single Sb adatom on Ru(0001), with a quarter layer of O in hcp hollows (2×2), unreacted with the surface by RPBE (remark: the same calculation in r2SCAN+rVV10 missed its lab check) => binding energy relative to the free atom (positive = bound) 3.32 eV
a single Fe adatom on α-cristobalite SiO2(101) with 2.4 OSiMe3 and 2.4 OH per nm², unreacted with the surface by HSE06+D3(BJ)//r2SCAN+rVV10 (remark: the same calculation in r2SCAN+rVV10 missed its lab check; may include a change of the surface itself; an atom lies within the surface) => binding energy relative to the free atom (positive = bound) 0.54 eV
a single Mg adatom on Si(100)-(2×1), with one H on each dimer atom, unreacted with the surface by r2SCAN+rVV10 (remark: this method missed its lab check; the intact adatom is only metastable) => binding energy relative to the free atom (positive = bound) 0.29 eV
one Nb adatom on bare c-TaN(100) (distorted), unreacted with the surface by r2SCAN+rVV10 (remark: this method missed its lab check; rests on an intact structure that is metastable against reacting with the surface; the slab's magnetism may be an artefact; a soft, vacancy-free slab, unlike the real crystal) => binding energy relative to the free atom (positive = bound) 4.11 eV
single Fe adatom on a free monolayer of MoS2, with one top S in 16 missing, unreacted with the surface by DFT-PBEsol (remark: the same calculation in r2SCAN+rVV10 missed its lab check) => binding energy relative to the free atom (positive = bound) 4.22 eV
zinc adatom on aluminum (111), unreacted with the surface by DFT-PBEsol (remark: the same calculation in r2SCAN+rVV10 missed its lab check) => binding energy relative to the free atom (positive = bound) 0.96 eV
single Fe adatom on β-Si3N4(10-10) with 4.5 NH2 and 4.5 NH per nm², unreacted with the surface by rev-vdW-DF2 (remark: the same calculation in r2SCAN+rVV10 missed its lab check; may include a change of the surface itself; rests on an intact structure that is metastable against reacting with the surface) => binding energy relative to the free atom (positive = bound) 1.10 eV
a single Re adatom on bare GaAs(110), unreacted with the surface by HSE06+D3(BJ)//r2SCAN+rVV10 (remark: the same calculation in r2SCAN+rVV10 missed its lab check) => binding energy relative to the free atom (positive = bound) 3.45 eV